Calculated properties

tetragonal CaO4S (space group I4_1/amd, No. 141) by HSE -> calculated minimum direct band gap 8.03 eV, calculated band gap including spin-orbit coupling 8.03 eV
monoclinic cesium silver gold arsenide Cs4AgAuAs2 (space group C2/m, No. 12) by HSE -> calculated minimum direct band gap 1.54 eV, calculated band gap including spin-orbit coupling 1.46 eV, calculated minimum direct band gap with spin-orbit coupling 1.50 eV
Na2Ag2US4 (space group C2/m) by HSE -> calculated minimum direct band gap 2.39 eV
Sr2AcCoO5 (space group I4/mcm) by HSE -> calculated minimum direct band gap 2.70 eV, calculated band gap including spin-orbit coupling 2.70 eV
orthorhombic barium lanthanum selenide BaLa2Se4 (space group Cmcm, No. 63) by HSE -> calculated minimum direct band gap 2.16 eV, calculated band gap including spin-orbit coupling 1.92 eV
orthorhombic potassium palladium antimonide K2PdSb2 (space group Cmcm, No. 63) by r2SCAN+rVV10 -> calculated minimum direct band gap 0.87 eV, calculated band gap including spin-orbit coupling 0.85 eV
trigonal rubidium lanthanum mercury chloride RbLaHgCl6 (space group P-31c, No. 163) by r2SCAN+rVV10 -> calculated minimum direct band gap 3.40 eV, calculated band gap including spin-orbit coupling 3.37 eV
monoclinic Br2O2Pb4S (space group C2/m, No. 12) by HSE -> calculated minimum direct band gap 2.44 eV, calculated band gap including spin-orbit coupling 2.16 eV, calculated minimum direct band gap with spin-orbit coupling 2.18 eV